the reaction WCl6* + SiI3* → WCl5* + SiClI3* on Si-terminated tetragonal WSi2(112) was studied in harmonic transition-state theory on rev-vdW-DF2 (remark: this method missed its lab check on barriers; only an estimate, as no saddle converged; further bonds break past the saddle), where its log10 of the forward rate constant in s⁻¹ (200 °C, per site at unit coverages) equals 0.1, its log10 of the forward rate constant in s⁻¹ (300 °C, per site at unit coverages) equals 2.2 and its log10 of the forward rate constant in s⁻¹ (400 °C, per site at unit coverages) equals 3.7.
Σ11 (113)[1-10] symmetric tilt grain boundary of CaF2-structured CoSi2 with substitutional Zn on Si sites (boundary loaded with 1.07 solute atoms per nm²) was studied in PBEsol + Landauer transport (remark: the same calculation in r2SCAN missed its lab check on pure metals' clean boundaries; may not be converged), where its specific resistance added to the clean boundary's equals -0.38 fΩ m², its specific resistance equals 1.49 fΩ m², its mean electron reflection probability equals 54.8 % and its Landauer conductance per area equals 0.3667 ×10¹⁵ S/m².
Within PBE0-D3(BJ)//ωB97X-D3(BJ), the gas-phase dissociative ionization e⁻ + SH(OiPr) → S(OiPr)⁺ + H + 2 e⁻ (remark: not checked against measurements) is found to have a thermochemical threshold energy at 0 K of 11.47 eV.
Within scalar-relativistic r²SCAN, a single gas-phase pair of neutral V and Mn atoms (most stable electronic state found within the spin-unrestricted approach) is found to have a net number of unpaired spins (0.2 Å apart) of 4, a net number of unpaired spins (0.25 Å apart) of 0.00, a net number of unpaired spins (0.3 Å apart) of 0.00, a net number of unpaired spins (0.35 Å apart) of 0.00, a net number of unpaired spins (0.4 Å apart) of 2 and a net number of unpaired spins (0.45 Å apart) of 2.
OSiO(ads) → SiO(ads) + O(ads) on the Rh(211) surface was studied in r²SCAN+rVV10//rev-vdW-DF2 (remark: not checked against measurements; the slab's lower magnetic state isn't used), where its reaction energy (each species adsorbed separately) equals 0.39 eV.
Within rev-vdW-DF2//r²SCAN+rVV10, the reaction N-H* + AlMe2(OiPr) → N-AlMe(OiPr)* + CH4 (first ligand exchange) on AlN(10-10), with one NH2 on each top Al and one H on each top N (0.93 nm² cell) (remark: not checked against measurements; other bonds change too) is found to have a reaction energy (from the separated reactants to the separated products) of -2.22 eV, a reaction energy (from the separated reactants to the adsorbed products, before desorption) of -2.41 eV and a desorption energy of the gaseous product of 0.19 eV.
Within r2SCAN meta-GGA, an In atom (bonded to 6 O; 3.81 Å from the defect) at interstitial H (charge +1; as a hydroxyl; nearest metals Zn at 2.4 Å, In at 2.6 Å, Ga at 2.7 Å, In at 3.1 Å and In at 3.1 Å) in amorphous phase of In-Ga-Zn-O with 3:1:1 cation stoichiometry (remark: not checked against measurements; a learned potential made the glass; without the cell's charged background, about 0.2 eV higher per unit of positive charge; with the core hole its sign may differ) is found to have an initial-state In 1s binding-energy shift (relative to its element's mean in the defect-free film) of -0.33 eV and an initial-state In 1s binding-energy shift (relative to the same atom without the defect) of 0.02 eV.
Within DFT (PBEsol), rutile-structured TiO2 with Ti-site co-substitution of 2 Zn and 4 Ta per 12-f.u. supercell (lowest arrangement found, stress-free, space group Cmm2, the ideal rutile cell's axes a ≤ b, single domain at 0 K and fixed strain) (remark: the same calculation in r2SCAN+rVV10 missed its lab check; undoped rutile TiO2 comes out much too soft) is found to have a mean static permittivity of 79.9, a static permittivity along a of 90.9, a static permittivity along b of 90.9 and a static permittivity along c of 58.0.
Within r²SCAN-D4/SMD//B3LYP-D4, the aqueous cleavage of the Si-O bond of Si(OH)2F-OSiH3 (a cluster model of SiO2) by OH⁻ with N(CH3)4⁺ (3 further explicit waters, etchant at 1 mol/L, its parts already together, an alternative to the lowest path found, associative path) (remark: this method missed its lab check) is found to have a Gibbs energy barrier at 25 °C (largest rise from the reactants or any minimum reached first) of 55.7 kJ/mol.
Within PBEsol (partly with r²SCAN force constants) + T-matrix and Boltzmann transport, the Zn_Si defect in 3C-SiC (space group F-43m) (uncharged, 2 unpaired e⁻) (remark: the same calculation in r2SCAN missed its lab check; leaves out scattering by the defect's spin or reorientation; may not be converged in the phonon mesh; rough, as its spin state depends on the k-points) is found to have a lattice thermal conductivity at 300 K (1e17 defects/cm³) of 478 W/(m K), a lattice thermal conductivity at 300 K (1e18 defects/cm³) of 448 W/(m K), a lattice thermal conductivity at 300 K (1e19 defects/cm³) of 343 W/(m K) and a lattice thermal conductivity at 300 K (1e20 defects/cm³) of 179 W/(m K).
A surface Zn atom (bonded to 3 O, and to Cl of the adsorbate; 1.7 Å below the adsorbate-free surface's top heavy atom) beside reacted SiHCl3 (split into Cl2HSi (on O and Zn) and Cl (on Ga)) on bare amorphous InGaZnO4 substrate (surface coverage 0.86 nm⁻²) was studied in PBEsol ΔSCF on r²SCAN+rVV10 geometries (remark: its lab check passed, but had no case like this; one small patch, and a learned potential made the glass; its calibration, in a metal, may not carry over; other products may be lower), where its core-level Zn 2p3/2 binding energy (from the vacuum level of the adsorbate-free surface, calibrated to one measured line) equals 1027.48 eV.
gaseous CFCl2 (name: dichlorofluoromethyl radical) was studied in binary-encounter-Bethe (BEB) theory on Hartree-Fock orbitals with an ωB97M-V threshold (remark: not checked against measurements), where its total electron-impact ionization cross section at 70 eV equals 8.19 Å², its total electron-impact ionization cross section at 100 eV equals 8.17 Å², its total electron-impact ionization cross section at 200 eV equals 6.70 Å², its total electron-impact ionization cross section at 500 eV equals 4.04 Å² and its total electron-impact ionization cross section at 1000 eV equals 2.47 Å².
Within scalar-relativistic ωB97M-V, a single gas-phase pair of neutral Ga and Pd atoms (lowest-lying state found, central collision (b = 0), energy in the centre-of-mass frame) (remark: not checked against measurements) is found to have a distance of closest approach (at 1 eV) of 1.798 Å, a distance of closest approach (at 3 eV) of 1.710 Å, a distance of closest approach (at 10 eV) of 1.546 Å, a distance of closest approach (at 30 eV) of 1.344 Å, a distance of closest approach (at 100 eV) of 1.098 Å and a distance of closest approach (at 300 eV) of 0.857 Å.
H_i point defect near the interface of a-HfO2 on a-In3GaZn2O8 (on the a-HfO2 side, 0.6 Å from interface 1, bonds: 1 O at charge +1, 2 Hf and 1 Zn at charge -1) was studied in HSE06 hybrid DFT (remark: one site in one model; one charge is only metastable; this method missed its lab check), where its transition level above valence band of amorphous HfO2 (+1/-1) equals 3.56 eV and its transition level below conduction band of amorphous HfO2 (+1/-1) equals 1.99 eV.
Within PW6B95-D3(BJ)//ωB97X-D3(BJ), the bimolecular gas-phase exchange ScCl3 + SiH2I2 → ScCl2I + SiH2ClI (remark: not checked against measurements) is found to have an activation enthalpy at 298 K (from separated reactants, singlet path) of 3.3 kJ/mol.
The band of the torsion of SH bonded to Zn (mixed with the bend of SH bonded to three Zn; the higher in wavenumber of 2 such; one mode per cell) on zinc-blende ZnS(110), with one H2S for each top Zn, a third of them split into SH and H (1.2 nm² cell) was studied in DFT (PBEsol) (remark: not checked against measurements), where its infrared intensity (per cell, field normal to the surface) equals 0.0 km/mol.